Pt3CdO6 (No. 65) was studied in r2SCAN meta-GGA, where its crystal density equals 11.23 g/cc, its energy above the convex hull of competing phases equals -60 meV atom⁻¹ and its cohesive energy of the solid equals 4.35 eV atom⁻¹.
Zr3GeO7 (No. 160) was studied in r2SCAN meta-GGA, where its crystal density equals 5.94 g/cc, its energy above the convex hull of competing phases equals 143 meV atom⁻¹ and its cohesive energy of the solid equals 6.88 eV atom⁻¹.
Within r2SCAN meta-GGA, AgPO3 (No. 19) is found to have a crystal density of 4.45 g/cc, an energy above the convex hull of competing phases of 21 meV atom⁻¹ and a cohesive energy of the solid of 4.64 eV atom⁻¹.
HfSeS (No. 216) was studied in r2SCAN+rVV10, where its crystal density equals 6.65 g/cc, its energy above the convex hull of competing phases equals 14 meV atom⁻¹ and its cohesive energy of the solid equals 5.82 eV atom⁻¹.
Bi8La7Ba (No. 47) was studied in r2SCAN+rVV10, where its crystal density equals 7.74 g/cc, its energy above the convex hull of competing phases equals 37 meV atom⁻¹, its cohesive energy of the solid equals 4.51 eV atom⁻¹ and its N(EF) equals 0.30 per eV per atom.
PdBrF (No. 156) was studied in r2SCAN+rVV10, where its crystal density equals 5.71 g/cc, its energy above the convex hull of competing phases equals 30 meV atom⁻¹ and its cohesive energy of the solid equals 3.16 eV atom⁻¹.
Within r2SCAN meta-GGA, PbCa2 (No. 194) is found to have a crystal density of 5.15 g/cc, an energy above the convex hull of competing phases of 21 meV atom⁻¹, a cohesive energy of the solid of 3.02 eV atom⁻¹ and a N(EF) of 0.10 per eV per atom.
Within GGA-PBE, Cd2CaN (No. 129) is found to have a crystal density of 6.05 g/cc, an energy above the convex hull of competing phases of 44 meV atom⁻¹, a cohesive energy of the solid of 2.47 eV atom⁻¹ and a N(EF) of 0.28 per eV per atom.